- MgHgTe2 (R3m), start: HSE06: G₀W₀@HSE06 minimum direct G0W0 band gap (HSE06 starting point) 1.29 eV, G0W0 offset of the lowest direct gap above the band gap (HSE06 starting point) 0.00 eV
- In2GeTe (#122), start: HSE06: G₀W₀@HSE06 minimum direct G0W0 band gap (HSE06 starting point) 0.60 eV, G0W0 offset of the lowest direct gap above the band gap (HSE06 starting point) 0.00 eV
- RuAs12O20 (#197), start: HSE06: G₀W₀@HSE06 minimum direct G0W0 band gap (HSE06 starting point) 2.74 eV, G0W0 offset of the lowest direct gap above the band gap (HSE06 starting point) 0.02 eV
- GaInAu2O4 (#164), start: HSE06: G₀W₀@HSE06 minimum direct G0W0 band gap (HSE06 starting point) 3.32 eV, G0W0 offset of the lowest direct gap above the band gap (HSE06 starting point) 1.79 eV
- Sc2SiI2 (#166), start: HSE06: G₀W₀@HSE06 minimum direct G0W0 band gap (HSE06 starting point) 1.19 eV, G0W0 offset of the lowest direct gap above the band gap (HSE06 starting point) 0.65 eV
- AuAgF4 (#140), start: HSE06: G₀W₀@HSE06 minimum direct G0W0 band gap (HSE06 starting point) 5.54 eV, G0W0 offset of the lowest direct gap above the band gap (HSE06 starting point) 0.05 eV